Calculated properties

Sc5NCl8 [C2/m], neutral Sc vacancy (6-fold site), 28-atom cell
functional: LDA
remark: doubtful
net spin moment of the cell: 0.000 μB
largest spin moment on one atom: 0.000 μB

Ca3WO6 [R-3], Br substituting for O (site 2 of 2), 1 in 24
functional: r2SCAN
net spin moment of the cell: 1 μB
largest spin moment on one atom: 0.421 μB

PbCl2-type calcium fluoride, Ce-on-Ca substitution (Ce$_{Ca}$), 1 out of 8
functional: PBEsol
net spin moment of the cell: 1.941 μB
largest spin moment on one atom: 1.359 μB

orthorhombic AlCr [Pnma, #62], neutral Cr vacancy (V$_{Cr}$) (next to 10 Al and 4 Cr), supercell size: 32 atoms
functional: PBEsol
remark: doubtful
net spin moment of the cell: 2.037 μB
largest spin moment on one atom: 1.462 μB

Ga4Al6P5Sb5 [P1], neutral Sb vacancy (site 3 of 5), 40-atom cell
functional: PBEsol
remark: doubtful
net spin moment of the cell: 0.110 μB
largest spin moment on one atom: 0.016 μB

rhombohedral boron nitride, neutral interstitial H (H$_{i}$), supercell size: 50 atoms
functional: OFR2
net spin moment of the cell: 1 μB
largest spin moment on one atom: 0.088 μB

triclinic Ca$_2$F$_{11}$Ni$_2$O [P1, #1], dopants far apart
functional: r2SCAN+rVV10
net spin moment of the cell: 2 μB
largest spin moment on one atom: 0.855 μB
interaction energy of the pair (negative for attraction): 0.001 eV

cubic NaFr2AsBr6 [Fm-3m], neutral Fr-site vacancy (V_{Fr}), supercell of 40 atoms
functional: LDA
remark: doubtful
net spin moment of the cell: 0.001 μB
largest spin moment on one atom: 0.000 μB

rhombohedral As$_5$Ga$_8$P$_3$ [R3m, #160], neutral As vacancy (V$_{As}$) (site 1 of 5), supercell size: 48 atoms
functional: HSE06
remark: doubtful
net spin moment of the cell: 1 μB
largest spin moment on one atom: 0.126 μB

hexagonal NaPRb$_2$ [P6$_3$/mmc, #194], neutral Na vacancy (V$_{Na}$), supercell size: 32 atoms
functional: r2SCAN
net spin moment of the cell: 1 μB
largest spin moment on one atom: 0.258 μB

wolframite-type ScNbO4 [P2/c], Ni substituting for Sc, 1 in 4
functional: PBEsol
net spin moment of the cell: 1 μB
largest spin moment on one atom: 0.736 μB

hexagonal mercuric oxide, Fe-on-Hg substitution (Fe$_{Hg}$), 1 out of 12
functional: BEEF-vdW
remark: doubtful: the moment doesn't fit the electron count, so bands are partly filled on this k-mesh
net spin moment of the cell: 4.626 μB
largest spin moment on one atom: 3.748 μB